| crystal | space group | case | expt. | functional | remark | result |
|---|---|---|---|---|---|---|
| Ba2CuO3 | Immm | -1% uniaxial strain along [001] | - | PBEsol | - | softest optical mode frequency at q = 0 (negative if unstable) 88.79 1/cm |
| CuTaO3 | R-3c | - | - | SevenNet-l3i5+D3(BJ) (machine-learned potential) | - | bulk modulus K 220 GPa |
| Pd3FeAg2 | P4/mmm | - | - | HSEsol | - | magnetization M 0.69 μB per atom |
| ScBiS3 | P21/m | - | - | PBEsol | - | bulk modulus K 35 GPa |
| Pd2NiAl3 | P4/mmm | - | - | r²SCAN | - | bulk resistivity at room temperature 8.0 micro-ohm cm |
| Pd2SiGeS6 | Cm | - | - | optB88-vdW | - | formation energy -0.59 eV per atom |
| Nb4Co3Ir | I4/mmm | - | - | PBEsol | without LO-TO splitting | maximum zone-center phonon frequency (no LO-TO splitting) 278 1/cm |
| Mg2CdZn3Te6 | P3m1 | - | - | PBEsol+D3 | - | effective mass of electrons 0.10 m_0 |
| TiTa2V3C3 | P3m1 | - | - | optPBE-vdW | - | electronic DOS in a window of about ±0.2 eV centered on the Fermi energy 0.634 states/eV per atom |
| defect chalcopyrite CdAl2S4 | I-4 | - | - | PBEsol | doubtful | effective mass of electrons 0.26 m_0 |
| Nb2B | R3m | - | - | HSE06 | doubtful: it includes the strain energy of another functional's geometry | formation energy -0.33 eV per atom |
| NiCuIn | F-43m | - | - | TM | - | calculated band gap Eg 0.00 eV |
| InAl3As2Sb2 | R3m | at 6 GPa | - | HSE06 | - | calculated band gap Eg 1.43 eV |
| Ta2Nb2CN | P3m1 | +2% biaxial strain in the (0001) plane, other dimensions held | - | PET-MAD-S 1.6 (machine-learned potential) | - | E_strain 16.70 meV atom⁻¹; mean in-plane stress σ∥ (positive = tensile) 9.318 GPa |
| Ba2ZnGe | Fm-3m | - | - | SevenNet-0 (machine-learned potential) | - | bulk modulus K 20 GPa |
| D022 TaAl3 | - | strained +0.75% in shear between [100] and [001] | unstrained TaAl3 (I4/mmm): band gap 0 eV (metallic, no gap) | HSE06 | - | calculated band gap Eg 0.00 eV |
| CoPtNi2 | P4/mmm | - | - | r²SCAN | - | magnetization M 1.01 μB per atom |
| BI3 | P6_3/m | at 4 GPa | - | vdW-DF-C09 | - | calculated band gap Eg 1.90 eV |
| CuAlGaS3Br | Cm | - | - | r²SCAN | doubtful | hole effective mass (harmonic mean over directions) 1.124 m_0 |
| Mg2Hg2Zn3Te7 | R3m | - | - | HSE06 | - | formation energy -0.62 eV per atom |
| SeO2 | P4_2/mbc | - | - | SCAN+rVV10 | - | calculated band gap Eg 3.84 eV |
| ZnYScAl | F-43m | - | - | HISS | - | electronic DOS in a window of about ±0.2 eV centered on the Fermi energy 0.420 states/eV per atom; average band velocity magnitude at EF 5.209 10⁵ m/s; VRH shear modulus G 51.30 GPa; VRH-averaged elastic modulus E 124.9 GPa; single-crystal elastic constant C11 107.3 GPa; single-crystal elastic constant C12 56.73 GPa |
| delafossite YCuO2 | R-3m | - | - | r2SCAN+D3(BJ) | - | V/N 15.2 Å³/atom |
| zinc-blende ZnS | F-43m | +1% uniaxial strain along [110] | - | r²SCAN | - | E_strain 0.542 meV atom⁻¹; uniaxial normal stress (compression negative) 0.961 GPa |